DFT results

LiAg4Sb (Cmmm), neutral Li vacancy by r2SCAN with the RPA's correction -> RPA-corrected E<sub>f</sub>(V_Li) 1.58 eV